{"formula": "rhombohedral lead bismuth sulfide PbBi6S10", "sg": "#166", "xc": "r²SCAN with spin–orbit coupling", "r2SCAN band gap with spin-orbit coupling [eV]": 0.38}
{"formula": "monoclinic TiPbSiO5", "sg": "#15", "xc": "r²SCAN with spin–orbit coupling", "r2SCAN band gap with spin-orbit coupling [eV]": 2.28}